compound & symmetry & case & functional & lowest optical phonon at the zone centre (negative if imaginary) [cm⁻¹] \\
\hline
Cd$_2$Be$_3$STe$_4$ & R3m & - & PET-MAD-S 1.6+D3(BJ) (machine-learned potential) & 28.65 \\
VW & Fd-3m & on the lattice of TaW & optPBE-vdW & 138.2 \\